Calculated properties

Calculations on the reaction pyrrole → NC4H4* + H* (by N-H scission, opening one of the surface's Si-N bonds) on amorphous Si3N4 with 4.3 NH2 and 4.3 NH per nm² (1.16 nm² cell, gas at 10 Pa) with transition-state theory on rev-vdW-DF2//r²SCAN+rVV10 (remark: this method missed its lab check on sticking probabilities; a lower path may exist; its edge-sharing tetrahedra may be unusually reactive; one patch of a glass that a learned potential made; the slab has a lower form) yield an Arrhenius activation energy of the surface reaction starting from the adsorbed state at 250 °C of 1.40 eV, a common logarithm of the forward reaction rate coefficient (per second, from the adsorbed state) at 250 °C of -0.8, a log10 of the back-reaction rate constant in s⁻¹ at 250 °C of 1.4 and a log₁₀ of the forward reaction rate per surface site (s⁻¹) at 250 °C, back reaction ignored of -6.7.

Calculations on the reaction O-H* + Ru(dmbd)(CO)3 → O-Ru(CO)3(dmbd·H)* (Ru(dmbd)(CO)3 = tricarbonyl(2,3-dimethylbutadiene)ruthenium) at a full inhibitor layer of acetic acid (bound by AcOH + OH* → C2H3O2* + H2O; 3.4 per nm²), less one molecule per cell, on amorphous SiO₂ film surface with an areal OH density of 4.1/nm² (1.45 nm² periodic slab, gas held at 10 Pa) with transition-state theory on optB88-vdW//r²SCAN+rVV10 (remark: not checked against measurements; one patch of a glass that a learned potential made; the slab has a lower form; with estimated vibrations) yield an Arrhenius activation energy of the surface reaction starting from the adsorbed state at 250 °C of 1.23 eV, a common logarithm of the forward reaction rate coefficient (per second, from the adsorbed state) at 250 °C of 0.9, a log10 of the back-reaction rate constant in s⁻¹ at 250 °C of 2.9 and a log₁₀ of the forward reaction rate per surface site (s⁻¹) at 250 °C, back reaction ignored of -5.2.